We ran r²SCAN on YbMgGe (space group Pnma) and found that its interband ε2 (0.5 eV) is 31, its interband ε2 (0.75 eV) is 16, its interband ε2 (1 eV) is 14, its interband ε2 (1.25 eV) is 11, its interband ε2 (1.5 eV) is 10 and its interband ε2 (2 eV) is 22.
We ran r²SCAN on CaCo2Ga5 (space group #71) and found that its interband ε2 (3 eV) is 13 and its interband ε2 (5 eV) is 8.7.
When AgCTh3 (space group #63) is calculated with r²SCAN, the interband ε2 (0.5 eV) is 77, the interband ε2 (0.75 eV) is 59, the interband ε2 (1 eV) is 50, the interband ε2 (1.25 eV) is 42, the interband ε2 (1.5 eV) is 35 and the interband ε2 (2 eV) is 20.
When CaRh2Sn2 (space group #139) is calculated with r²SCAN, the interband ε2 (3 eV) is 12 and the interband ε2 (5 eV) is 5.8.
When CaLa2Pd9 (space group R-3m) is calculated with r²SCAN, the interband ε2 (3 eV) is 14 and the interband ε2 (5 eV) is 7.2.
We ran r2SCAN+rVV10 on Au2BaBiSn (space group #11) and found that its interband ε2 (0.5 eV) is 92, its interband ε2 (0.75 eV) is 43, its interband ε2 (1 eV) is 31, its interband ε2 (1.25 eV) is 19, its interband ε2 (1.5 eV) is 15 and its interband ε2 (2 eV) is 14.
We ran r²SCAN on ScS (space group P63/mmc) and found that its interband ε2 (0.5 eV) is 21, its interband ε2 (0.75 eV) is 26, its interband ε2 (1 eV) is 22, its interband ε2 (1.25 eV) is 16, its interband ε2 (1.5 eV) is 13 and its interband ε2 (2 eV) is 6.1.
We ran r²SCAN on BaCuGe2 (space group R-3m) and found that its interband ε2 (3 eV) is 14 and its interband ε2 (5 eV) is 6.4.
We ran r²SCAN on In2Mg2Rh (space group #141) and found that its interband ε2 (0.5 eV) is 63, its interband ε2 (0.75 eV) is 33, its interband ε2 (1 eV) is 25, its interband ε2 (1.25 eV) is 23, its interband ε2 (1.5 eV) is 20 and its interband ε2 (2 eV) is 16.
We ran r²SCAN on Hf3Ni2Zn (space group #123) and found that its interband ε2 (0.5 eV) is 92, its interband ε2 (0.75 eV) is 56, its interband ε2 (1 eV) is 29, its interband ε2 (1.25 eV) is 19, its interband ε2 (1.5 eV) is 18 and its interband ε2 (2 eV) is 15.
When Ga7Zr3 (space group #12) is calculated with r²SCAN, the interband ε2 (0.5 eV) is 48, the interband ε2 (0.75 eV) is 42, the interband ε2 (1 eV) is 44, the interband ε2 (1.25 eV) is 32, the interband ε2 (1.5 eV) is 27 and the interband ε2 (2 eV) is 25.
We ran r²SCAN on AlAu4Mg2Y (space group #166) and found that its interband ε2 (3 eV) is 9.6 and its interband ε2 (5 eV) is 5.1.
When Ge3Pu (space group #221) is calculated with r²SCAN, the interband ε2 (3 eV) is 17 and the interband ε2 (5 eV) is 8.4.
We ran r²SCAN on AlMg5 (space group #1) and found that its interband ε2 (0.5 eV) is 153, its interband ε2 (0.75 eV) is 154, its interband ε2 (1 eV) is 67, its interband ε2 (1.25 eV) is 39, its interband ε2 (1.5 eV) is 25 and its interband ε2 (2 eV) is 11.
When Ag3CaIn2 (space group #194) is calculated with r²SCAN, the interband ε2 (0.5 eV) is 82, the interband ε2 (0.75 eV) is 32, the interband ε2 (1 eV) is 22, the interband ε2 (1.25 eV) is 28, the interband ε2 (1.5 eV) is 25 and the interband ε2 (2 eV) is 22.
When Au3CuSn4Sr2 (space group #115) is calculated with r²SCAN, the interband ε2 (3 eV) is 14 and the interband ε2 (5 eV) is 5.5.
When Co7Ni (space group #225) is calculated with r²SCAN, the interband ε2 (0.5 eV) is 75, the interband ε2 (0.75 eV) is 45, the interband ε2 (1 eV) is 30, the interband ε2 (1.25 eV) is 24, the interband ε2 (1.5 eV) is 18 and the interband ε2 (2 eV) is 19.
When Ge2IrMgSr (space group #119) is calculated with r²SCAN, the interband ε2 (0.5 eV) is 50, the interband ε2 (0.75 eV) is 37, the interband ε2 (1 eV) is 22, the interband ε2 (1.25 eV) is 13, the interband ε2 (1.5 eV) is 11 and the interband ε2 (2 eV) is 12.
When SeTiZr (space group #129) is calculated with r²SCAN, the interband ε2 (3 eV) is 12 and the interband ε2 (5 eV) is 8.6.
We ran r²SCAN on LiPt4Si3Sr2 (space group #115) and found that its interband ε2 (0.5 eV) is 80, its interband ε2 (0.75 eV) is 42, its interband ε2 (1 eV) is 32, its interband ε2 (1.25 eV) is 20, its interband ε2 (1.5 eV) is 20 and its interband ε2 (2 eV) is 9.2.
When face-centered cubic Rb is calculated with r²SCAN, the interband ε2 (3 eV) is 0.16 and the interband ε2 (5 eV) is 0.05.
We ran r²SCAN on NNi2Ti4 (space group #227) and found that its interband ε2 (0.5 eV) is 71, its interband ε2 (0.75 eV) is 52, its interband ε2 (1 eV) is 28, its interband ε2 (1.25 eV) is 28, its interband ε2 (1.5 eV) is 22 and its interband ε2 (2 eV) is 17.
We ran r²SCAN on CoFeGaGe (space group #216) and found that its interband ε2 (3 eV) is 11 and its interband ε2 (5 eV) is 11.
We ran r2SCAN+rVV10 on Sb4TeY5 (space group #71) and found that its interband ε2 (0.5 eV) is 2.2, its interband ε2 (0.75 eV) is 0.83, its interband ε2 (1 eV) is 1.3, its interband ε2 (1.25 eV) is 5.4, its interband ε2 (1.5 eV) is 6.7 and its interband ε2 (2 eV) is 9.9.